Na3PaSn2Se6 (C2/m) / DFT (r2SCAN) / r2SCAN band gap without spin-orbit coupling: 1.04 eV
CaSb10O10S6 (C2/c) / DFT (r2SCAN) / r2SCAN band gap without spin-orbit coupling: 2.03 eV
SrHf(AsO4)2 (P-3) / DFT (r2SCAN) / r2SCAN band gap without spin-orbit coupling: 4.64 eV
In4Se3S (P63mc) / DFT (r2SCAN) / r2SCAN band gap without spin-orbit coupling: 0.94 eV
Li2Ga3SbO8 (R-3m) / DFT (r2SCAN) / r2SCAN band gap without spin-orbit coupling: 3.67 eV
Ca4AsNTe (Cmcm) / DFT (r2SCAN) / r2SCAN band gap without spin-orbit coupling: 1.05 eV
Cu2ZnSnSeS3 (P1) / DFT (r2SCAN) / r2SCAN band gap without spin-orbit coupling: 0.37 eV
Ba4Hf3O10 (I4/mmm) / DFT (r2SCAN) / r2SCAN band gap without spin-orbit coupling: 4.20 eV
C15H14Br2N2O3 (P-1) / DFT (r2SCAN) / r2SCAN band gap without spin-orbit coupling: 2.55 eV
KLu5Se8 (C2/m) / DFT (r2SCAN) / r2SCAN band gap without spin-orbit coupling: 1.93 eV
LuBiO4 (I41/a) / DFT (r2SCAN) / r2SCAN band gap without spin-orbit coupling: 1.15 eV
K2SiN2 (Ibam) / DFT (r2SCAN) / r2SCAN band gap without spin-orbit coupling: 2.56 eV